Computed values

Al5As5GaP [Pmm2] | MGGAC | theoretical largest spacing between adjacent energy levels near the Fermi level 2.229 eV | theoretical energy gap between occupied and unoccupied states 2.229 eV